Computed values

At the LDA level, In1 Lu1 Sc1 Zn1 [No. 139] (remark: doubtful: it includes the strain energy of another functional's geometry) shows an energy of mixing from Sc2ZnIn and Lu2ZnIn in the P4/mmm structure of 6.162 meV/atom.